DFT results

Compound	Space group	Case	Method	Average transverse strain [%]
NbScN<sub>2</sub>I<sub>2</sub>	P-6m2, No. 187	[0001] axis strained uniaxially by -1.5%	PBE+D3(BJ)	0.207